Computed values

Within vdW-DF-C09, a nanosheet of AgNCO [P21/m, #11] (3 layers thick) is found to have an electron effective mass of 2.34 m_e.
Li2AgAsSe2S2 [Fmm2, #42] was studied in hybrid DFT (HSE06) (remark: doubtful), where its electron effective mass equals 0.52 m_e.
MgPb2SnSe4 [C2/m] was studied in DFT-PBEsol (remark: doubtful: the gap is so narrow that the bands may be inverted), where its electron effective mass equals 0.20 m_e.
LuSbI6 [C2, #5] was studied in r²SCAN+D3(BJ), where its electron effective mass equals 1.06 m_e.
A nanosheet of CrAlSe3 [P21/m, #11] (1 monolayer) was studied in rVV10, where its electron effective mass equals 0.84 m_e.
CaCdC4N4S4 [C2, #5] was studied in PBEsol+D3(BJ), where its electron effective mass equals 1.01 m_e.
BaSr2TaN3 [Amm2, #38] was studied in LAK, where its electron effective mass equals 0.70 m_e.
Within r²SCAN+D3(BJ), a nanosheet of HfZr2S3Se3 [Cm, #8] (2 layers thick) (remark: doubtful) is found to have an electron effective mass of 0.47 m_e.